Simulation summary

tetragonal Li₂CoZrO₄ (space group I4̄m2) by r2SCAN+U → magnetic moment 0.0 Bohr magnetons per atom
orthorhombic HfClF₃ (space group Pnma) by r²SCAN → volume per atom 13 Å3/atom
cubic MnCoZnGe (space group F4̄3m) by r²SCAN → formation energy 0.1 eV atom⁻¹
hexagonal Cs₃Zr₂Cl₉ (space group P6₃/mmc) by r2SCAN+rVV10 → theoretical energy gap 0.8 eV
triclinic AgMnF₆ (space group P1̄) by PBE → volume per atom 14 Å3/atom
beta-WB (space group Cmcm) by PBE → formation energy -0.4 eV atom⁻¹ [lab value: WB (I41/amd): formation enthalpy -0.369 eV/atom (298 K)]
monoclinic Li₃AlS₃ (space group C2) by r²SCAN → ε∞ (r2SCAN) 3.90
rhombohedral RbYTe₂ (space group R3̄m) by r²SCAN → formation energy -1.7 eV atom⁻¹
monoclinic AgAuS (space group C2/c) by r2SCAN+rVV10 → formation energy -0.1 eV atom⁻¹
YPd2Sb (space group Fm-3m) by r²SCAN → density 9.04 g/cm^3, N(EF) 0.29 per eV per atom
monoclinic Ra₁₁VO₁₃ (space group Pm) by r2SCAN+U → largest atomic magnetic moment 0.70 μB, saturation magnetisation μ_0M_s 0.00 T, energy of the lowest non-ferromagnetic order relative to the ferromagnetic state -1 meV per magnetic atom
rhombohedral LiOsWO₆ (space group R3) by HSE06 → formation energy -1.7 eV atom⁻¹